Simulation summary

Crystal	Space group	System	Functional	Substitution energy [eV]
Ga4 S7 Sn1	Pc	point defect P_S (site 4 of 7), site fraction 1/14	DFT-PBEsol	1.93